Simulation summary

r2SCAN meta-GGA gives an O atom (bonded to 1 In, 1 Ga and 1 Zn; 2.77 Å from the defect) at an O vacancy (charge 0; the missing O was bonded to 2 In, 1 Ga and 1 Zn; nearest metals Zn at 1.5 Å, In at 1.9 Å, Ga at 2.5 Å, In at 2.6 Å and Zn at 3.1 Å) in amorphous In-Ga-Zn oxide (In:Ga:Zn = 2:1:2) (remark: such values missed their lab check; a learned potential made the glass) a C_Q (e²qQ/h) of ¹⁷O of 4.96 MHz and an electric field gradient asymmetry parameter of 0.20. B2GP-PLYP-D3(BJ)//ωB97X-D3(BJ) gives the gas-phase dissociative electron attachment e⁻ + WF5(SH) → WF5 + SH⁻ (remark: not checked against measurements) a thermochemical threshold at 0 K of 0.27 eV. r2SCAN meta-GGA predicts that interstitial B diffusion in Al3Sc in Pm-3m (rate-limiting transition state for 3D diffusion, B with 4 Al and 2 Sc neighbors) has a nearest B–Al separation of 1.96 Å, a nearest B–Sc separation of 2.31 Å, a d(B–nearest ideal Al site) of 1.50 Å and a B jump distance of 2.33 Å. PBEsol + Boltzmann transport with a constant mean free path gives RhSn2 in I4/mcm (r2SCAN-optimized geometry) (remark: the same calculation in r2SCAN missed its lab check) a n_H(295 K) from the magnitude of the mean Hall coefficient of 9.55 ×10²² cm⁻³ and a Hall mobility per nm of mean free path at 295 K of 0.441 cm2/V·s. r2SCAN+rVV10 predicts that a SrTiO3-based perovskite alloy with 1 Y on the Sr sublattice and 1 Al on the Ti sublattice per 8 formula units (single quasirandom supercell with P1 symmetry at zero stress) (remark: not checked against measurements) has an avg. bond distance for Al of 1.925 Å, a shortest bond distance involving aluminum of 1.916 Å, an effective CN of Al atoms of 6, a maximum atomic displacement of Al relative to its ideal position of 0.04 Å and a maximum atomic displacement of O relative to its ideal position of 0.47 Å. scalar-relativistic Hartree-Fock predicts that the krypton–osmium neutral-atom pair in isolation (energy: CM frame, scattering: classical, potential: repulsive part, state: lowest found) (remark: not checked against measurements) has a cross section for momentum transfer at an energy of 100 eV of 5.10 Å², a cross section for momentum transfer at an energy of 300 eV of 3.27 Å², a cross section for momentum transfer at an energy of 1000 eV of 1.84 Å² and a cross section for momentum transfer at an energy of 3000 eV of 1.01 Å². ωB97M-V/SMD//B3LYP-D4 gives the first transition state in the aqueous cleavage of the Si-Si bond of Si(OSiH3)(SiH3)2-SiH3 (a cluster model of silicon under its native oxide) by HF2⁻ (3 further explicit waters, etchant at 1 mol/L, direct path with no adduct; at this point: Si-F forms, Si-Si breaks and H transfer) a Si(central)–Si(leaving) Wiberg index of 0.28, an IAO charge on the central Si atom of 1.04 e, a leaving Si atom charge (IAO) of -0.12 e and a Wiberg index of the developing Si···F bond of 0.54. r2SCAN meta-GGA gives a free-standing 1.75 nm thick (100) film of W in Im-3m (11 atomic layers) (remark: this method missed its lab check on elements' work functions) a Φ of 4.04 eV. LAK on r2SCAN geometries gives an O atom (bonded to 3 In and 1 Zn at 1.96 to 2.25 Å) in amorphous InGaZnO4 with a low mass density of 5.53 g cm⁻³ (sample 7, generated by quenching, no defect introduced) (remark: such values missed their lab check; a learned potential made the glass) a C_Q (e²qQ/h) of ¹⁷O of 1.52 MHz. ωB97M-V//r2SCAN+rVV10 gives atomic F on the (10-10) surface of AlN whose topmost Al and N atoms each carry one OH and one H, respectively (adsorbate surface density 1.08 × 10¹⁸ m⁻²) (remark: not checked against measurements; the surface is metastable, as it has a lower form; a bond of the surface opens) an adsorption energy E_ads (negative = exothermic) of -1.83 eV and an adsorption energy with respect to 1/2 F2(g) of -1.02 eV. r2SCAN+rVV10 predicts that the reaction Ge2H6(g) + Cl* → GeH3* + GeH3Cl(g) (exchange with a surface group; the two bonds swap partners) at a surface Ge atom next to Ge on Si(001)-(2×1):Cl (surface supercell of 2.36 nm²) has a r(Ge-Ge), bond formed, in the product geometry of 2.43 Å. PBEsol + Boltzmann transport with a constant relaxation time gives L12 Pt3Sc in Pm-3m (r2SCAN-optimized geometry) (remark: the same calculation in r2SCAN missed its lab check on Hall coefficients for a constant mean free path) an ordinary R_H (295 K, B → 0) of 2.00 ×10⁻¹⁰ m³/C. HSE06 on r2SCAN+rVV10 geometries gives the ML PtSe2/ML Ga2S3 vdW heterostructure (Ga2S3 in the polar α-In2Se3 phase) (1×1 PtSe2 overlayer on the sixfold side of a 1×1 polar layer strained to match it, polarization directed away from the overlayer) (remark: not checked against measurements) a calculated E_g of 0.96 eV. DD-r2SCAN gives O on C's site next to a vacancy of C in 4H-SiC in P63mc (in its lowest form at each charge) (remark: not checked against measurements) a (+/2+) thermodynamic transition level above the valence band edge of 1.40 eV, a pressure coefficient of ε(+2/+1) − E_V of -4 meV/GPa and a linear pressure coefficient of E_CBM − ε(+2/+1) of 7 meV/GPa. RPBE gives an interstitial H atom (H_i) in 2H-Se2W in P6_3/mmc (2H phase, experimental lattice parameters, charge state +1, D_3h symmetry) an average H–W bond length over 3 bonds to the defect H of 1.915 Å. ωB97M-V/SMD//B3LYP-D4 predicts that the intermediate in the aqueous cleavage of the Si-H bond of SiH(SiH3)2-H (a cluster model of silicon) by F⁻ (2 further explicit waters, etchant at 1 mol/L, associative path; at this point: adduct) has a Wiberg bond index of the Si–H bond to the leaving group of 0.77, an IAO charge on the central Si atom of 0.40 e, a leaving H atom charge (IAO) of -0.28 e and a Si–F Wiberg index for the newly created bond of 0.25. r2SCAN+rVV10 gives Mn (single atom) / free-standing pristine 1L GaS (adsorption minimum, periodically repeated 64-atom sheet) a HOMO energy referenced to vacuum at the atom-bearing face of -3.84 eV and an E_LUMO − E_vac (atom side) of -3.59 eV. DFT (PBEsol) predicts that Ruddlesden-Popper Ca3Zr2O7 (stress-free) (remark: not checked against measurements) has an energy relative to 2 perovskite CaZrO3 + 1 rock-salt CaO of 204.1 meV per formula unit. transition-state theory on HSE06-D3(BJ)//r2SCAN+rVV10 gives the reaction O-H* + Ru(EtCp)(dmpd) → O-Ru(EtCp)* + Hdmpd (Ru(EtCp)(dmpd) = (2,4-dimethylpentadienyl)(ethylcyclopentadienyl)ruthenium) at a full inhibitor layer of (dimethylamino)trimethylsilane (bound by SiMe3(NMe2) + H* → SiC3H9* + C2H7N; 2.8 per nm²), less one molecule per cell, on OH-terminated amorphous SiO2 (4.1 OH nm⁻²) (supercell area 1.45 nm², p_gas = 10 Pa) (remark: not checked against measurements; one patch of a glass that a learned potential made; the slab has a lower form; with estimated vibrations) an E_A (Arrhenius) for volatile product desorption at 250 °C of 0.94 eV and a lg(k_des/s⁻¹) for gaseous product desorption, T = 250 °C of 10.6. r2SCAN+rVV10 predicts that tetragonal (P42/nmc) Hf0.5Zr0.5O2 with Si on 12.5% of the cation sites (stress-free, one quasi-random Hf14Zr14Si4O64 cell) (remark: the tetragonal cell is distorted, and is tetragonal only on average) has a theoretical density of 7.713 g/cm^3. LAK on r2SCAN geometries predicts that an O atom (bonded to 1 In, 1 Ga and 1 Zn; 3.91 Å from the defect) at an O vacancy holding two H (charge 0; as two H on metals; the missing O was bonded to 1 In, 1 Ga and 2 Zn; nearest metals Zn at 1.7 Å, Ga at 1.9 Å, Zn at 2.3 Å, In at 2.4 Å and Zn at 3.5 Å) in amorphous multicomponent oxide with In, Ga and Zn cations in a mole ratio of 1:3:2 (remark: such values missed their lab check; a learned potential made the glass) has a C_Q (e²qQ/h) of ¹⁷O of 4.85 MHz. TASK on r2SCAN geometries gives In2O3:Zr (Ia-3, [Zr] = 9.5×10²⁰ cm⁻³, 3.12% of In sites) (neutral dopant in a periodic supercell, site coordinated by 6 O, undoped r2SCAN lattice parameters, site symmetry 2, without SOC) (remark: the same calculation in HSE06 missed its lab check; another form is close in energy, and other methods may prefer it) a calculated bandgap shift upon doping, measured between the host-like band edges of 0.069 eV. RPBE on r2SCAN+rVV10 geometries gives single Cu atom on freestanding 1H-WSe2 monolayer with an Se divacancy formed by removing the top and bottom Se atoms of one column (remark: not checked against measurements) a barrier to cross the sheet from its landing position of 2.75 eV. ωB97M-V/SMD//B3LYP-D4 with 12 explicit outer waters predicts that [Cu(NH3)(OH)](aq) (linear coordination, spin singlet) has a total IAO charge on the outer water molecules of -0.16 e.